Calculated properties

formula; symmetry; functional; result
monoclinic Li1 P1 Se2; Cc; r²SCAN; computed E_gap 1.12 eV
monoclinic Ga2 Lu1 Ru1; P21/m; r²SCAN; "⟨q_Bader⟩(Lu) 1.59 e; ⟨q_Bader⟩(Ru) -1.13 e; ⟨q_Bader⟩(Ga) -0.23 e"